BiCu$_{3}$ (P6$_{3}$/mmc) was studied in DFT-PBEsol, where its density of states within about 0.2 eV of the Fermi level equals 0.305 states/eV per atom. Within MGGAC, Sc2CF2 (R-3m) (+2.25% shear strain between [11-20] and [0001]) is found to have a calculated smallest direct gap of 1.852 eV. CoIr$_{3}$ (C2/m) (parallel magnetic moments) was studied in vdW-DF2, where its density of states within about 0.4 eV of the Fermi level equals 1.365 states/eV per atom, its spin polarisation near the Fermi level equals -8.70 % and its largest spin moment on one atom equals 1.427 μB. NiRu$_{2}$CoLa$_{2}$ (C2/m) was studied in PBEsol+DMFT, where its largest lasting moment of a d shell in the paramagnet equals 0.959 μB, its largest instantaneous moment of a d shell equals 1.655 μB and its mass enhancement of the quasiparticles equals 2.330.